HSE06 hybrid DFT gives a (100) slab of Fe4NiPt4 (I4/mmm) (8.1 Å thin film) a magnetic moment of 1.74 μB/atom.
HSE03 predicts that a (100) slab of B4Mn3 (Immm) (5.8 Å thin film) has a magnetic moment of 1.30 μB/atom.
r2SCAN meta-GGA predicts that a (010) slab of Ca2Mn2NP2 (C2/m) (5.5 Å thin film) has a magnetic moment of 0.75 μB/atom.
r2SCAN meta-GGA gives a (100)-cut slab of MnPdSi2Y (thickness ≈ 8 Å, Fe substituted for the outermost Mn) a magnetic moment of 0.60 μB/atom.
DFT (PBEsol) predicts that a (101) slab of Ge3NiTi4 (I4/mcm) (11.0 Å thin film) has a magnetic moment of 0.00 μB/atom.
HSE06 hybrid DFT gives Co2Ni9Pt (P-3m1) a magnetic moment of 1.06 μB/atom.
DFT (PBEsol) gives NiCo3Al2 (P4/mmm) a magnetic moment of 0.38 μB/atom.
BEEF-vdW gives CaFe3LaO9Sr (P3m1) a magnetic moment of 0.67 μB/atom.